With GGA-PBEsol, we obtain for Pt₄Ge₂SiB (space group P2₁, monoclinic) a modulus of rigidity (G) of 62 GPa and an E-modulus of 164 GPa.
Calculations on Tb₄O₄(O₂)Cl₂ (space group R3̄m, rhombohedral) with HSE (remark: 4f levels left out) yield a calculated minimum direct band gap of 5.09 eV and a calculated Eg^SOC of 4.82 eV.
Calculations on MoSi₂N₄ (space group R3m, rhombohedral) with the study of doping limits (r2SCAN+rVV10, against HSE06's band edges) yield a p-type pinning energy relative to the VBM of -1.54 eV, an n-type doping limit (E_CBM − EF) of -0.68 eV and a larger of the n-type and p-type doping limits of -0.68 eV.
Calculations on InAl2Sb3 (space group C222) with r2SCAN+rVV10 yield an enthalpy of formation of -0.22 eV/atom.
With LDA, we obtain for Ti₂GaGe (space group P4/mmm, tetragonal) a calculated bandgap of 0.00 eV.
With r²SCAN, we obtain for Ti₆Ta₃C₆Sb₂Cl₄ (space group C2/m, monoclinic) a volume of 14.8 Å3/atom.
Calculations on BaHf₆Ta₂Sb₄S₂₄ (space group P1̄, triclinic) with r²SCAN yield a volume of 25.7 Å3/atom.
Calculations on Sc₃Hf₂B₄N₃ (space group P6₃mc, hexagonal) with r²SCAN yield a modulus of rigidity (G) of 199 GPa and an E-modulus of 463 GPa.